DFT results

α-cristobalite SiO₂(101) surface with 4.9 single silanol groups per nm², band of the bend of CH bonded to two C (mixed with the rock of CH3 bonded to O; the 2nd highest in wavenumber of 8 such; 2 modes per cell) at the reacting site after the step O-H* + SiPh(OMe)3 → O-SiPh(OMe)2* + MeOH, slab model with a cell area of 1.6 nm²
functional: r2SCAN+rVV10
remark: such values missed their lab check in r2SCAN+rVV10; the product may have lower forms
position of the band's lowest-lying mode in the harmonic approximation: 1184 cm-1
harmonic frequency ω of the band's highest-frequency mode: 1208 cm-1